Calculated properties

Formula & Space group & Case & Functional & Result \\
\hline
Zr₂Sn₂S₇Se & Pm & 2D sheet, 1-layer-thick film & HSE12 & calculated minimum direct band gap 1.499 eV \\
YAlO₃ & - & thin film exposing the (010) face, ~11 Å thick, indexed on the ordered crystal's axes, outermost O replaced by S & DFT-HSE06 & calculated minimum direct band gap 3.088 eV \\
Hf₂Sn₃S₉Se & Cm & 2D sheet, 1-layer-thick film & r²SCAN+D3(BJ) & calculated minimum direct band gap 1.709 eV \\
Ba₄SiCl₄ (010) & C2/m & slab thickness = 9.3 Å & DFT-PBEsol & calculated minimum direct band gap 0.523 eV \\
BaGaTaO5 & C2/c & - & HSE12 & calculated minimum direct band gap 5.627 eV; hole eff. mass (directional harmonic avg.) 2.750 m_e \\
CuAlSSe & Cc & - & HISS & calculated minimum direct band gap 3.279 eV \\
Mg₂Cd₃SeTe₄ & R3m & - & DFT-HSE06 & calculated minimum direct band gap 1.489 eV \\
Cs₂RbI₃ (100) & Immm & slab thickness = 10.6 Å & HSE12s & calculated minimum direct band gap 4.342 eV \\